tetragonal cesium thallium cadmium chloride CsTl2CdCl5 (space group I4/mcm) was studied in r2SCAN+rVV10, where its field gradient Vzz (Cs) equals -1.62 ×10²¹ V/m², its field gradient's asymmetry (Cs) equals 0.00, its quadrupole coupling size (Cs) equals 0.134 MHz, its highest NQR line (Cs) equals 0.029 MHz, its field gradient Vzz (Tl) equals -7.97 ×10²¹ V/m² and its field gradient's asymmetry (Tl) equals 0.41.
Within r2SCAN, tetragonal nickel arsenide Ni3As (space group I-4) is found to have a field gradient Vzz (As) of -2.44 ×10²¹ V/m², a field gradient's asymmetry (As) of 0.57, a quadrupole coupling size (As) of 18.4 MHz and a highest NQR line (As) of 9.68 MHz.
monoclinic C6H5FeO5S (space group C2/c) was studied in r2SCAN+rVV10, where its field gradient Vzz (Fe) equals -4.98 ×10²¹ V/m², its field gradient's asymmetry (Fe) equals 0.26, its field gradient Vzz (S) equals 15.0 ×10²¹ V/m², its field gradient's asymmetry (S) equals 0.59, its quadrupole coupling size (S) equals 25.2 MHz and its highest NQR line (S) equals 13.3 MHz.
rhombohedral copper nickel titanium sulfide Cu3NiTi8S16 (space group R3m) was studied in r2SCAN, where its field gradient Vzz (Ni) equals 0.03 ×10²¹ V/m².
AgSeS2O8 (space group C2/m) was studied in r2SCAN+rVV10, where its field gradient Vzz (Ag) equals 4.42 ×10²¹ V/m², its field gradient's asymmetry (Ag) equals 0.24, its field gradient Vzz (Se) equals -58.7 ×10²¹ V/m², its field gradient's asymmetry (Se) equals 0.18, its field gradient Vzz (S) equals -5.52 ×10²¹ V/m² and its field gradient's asymmetry (S) equals 0.49.
Within r2SCAN+rVV10, orthorhombic RbSnGeTe3 (space group Cmcm) is found to have a field gradient Vzz (Ge) of 4.89 ×10²¹ V/m², a field gradient's asymmetry (Ge) of 0.17, a quadrupole coupling size (Ge) of 23.2 MHz and a highest NQR line (Ge) of 3.85 MHz.
Within r2SCAN+rVV10, monoclinic P2Te (space group C2/m) is found to have a field gradient Vzz (Te) of -61.4 ×10²¹ V/m² and a field gradient's asymmetry (Te) of 0.02.
tetragonal V-Ag-Al compound VAgAl2 (space group P4/mmm) was studied in r2SCAN, where its field gradient Vzz (V) equals 2.44 ×10²¹ V/m², its field gradient's asymmetry (V) equals 0.00, its quadrupole coupling size (V) equals 3.06 MHz, its highest NQR line (V) equals 0.657 MHz, its field gradient Vzz (Ag) equals 2.30 ×10²¹ V/m² and its field gradient's asymmetry (Ag) equals 0.00.
Within r2SCAN+U, orthorhombic cesium magnesium titanium fluoride CsMgTiF6 (space group Imma) is found to have a field gradient Vzz (Cs) of -1.45 ×10²¹ V/m², a field gradient's asymmetry (Cs) of 0.33, a quadrupole coupling size (Cs) of 0.120 MHz, a highest NQR line (Cs) of 0.025 MHz, a field gradient Vzz (Mg) of -1.37 ×10²¹ V/m² and a field gradient's asymmetry (Mg) of 0.04.
AgNp2I8 (space group C2/m) was studied in r2SCAN+rVV10, where its field gradient Vzz (Ag) equals 1.47 ×10²¹ V/m² and its field gradient's asymmetry (Ag) equals 0.17.
Within r2SCAN+rVV10, La5RhBi2 (space group Pnma) is found to have a field gradient Vzz (Rh) of -7.12 ×10²¹ V/m², a field gradient's asymmetry (Rh) of 0.44, a field gradient Vzz (Bi) of -12.8 ×10²¹ V/m², a field gradient's asymmetry (Bi) of 0.28, a quadrupole coupling size (Bi) of 131 MHz and a highest NQR line (Bi) of 21.6 MHz.
CdHf2TeO8 (space group Cmmm) was studied in r2SCAN, where its field gradient Vzz (Te) equals 6.33 ×10²¹ V/m² and its field gradient's asymmetry (Te) equals 0.43.
Within r2SCAN+rVV10, rhombohedral palladium rhodium selenide Pd3RhSe8 (space group R-3m) is found to have a field gradient Vzz (Rh) of 4.13 ×10²¹ V/m² and a field gradient's asymmetry (Rh) of 0.00.
Within r2SCAN, rhombohedral titanium tin sulfide TiSnS2 (space group R-3m) is found to have a field gradient Vzz (S) of 3.70 ×10²¹ V/m², a field gradient's asymmetry (S) of 0.00, a quadrupole coupling size (S) of 6.21 MHz and a highest NQR line (S) of 3.11 MHz.
Within r2SCAN, tetragonal nickel germanide Ni2Ge (space group P4/nmm) is found to have a field gradient Vzz (Ge) of -5.48 ×10²¹ V/m², a field gradient's asymmetry (Ge) of 0.00, a quadrupole coupling size (Ge) of 26.0 MHz and a highest NQR line (Ge) of 4.33 MHz.
tetragonal Ba3BeON2 (space group P4/mmm) was studied in r2SCAN, where its field gradient Vzz (Be) equals -1.61 ×10²¹ V/m², its field gradient's asymmetry (Be) equals 0.00, its quadrupole coupling size (Be) equals 2.06 MHz, its highest NQR line (Be) equals 1.03 MHz, its field gradient Vzz (O) equals -1.94 ×10²¹ V/m² and its field gradient's asymmetry (O) equals 0.00.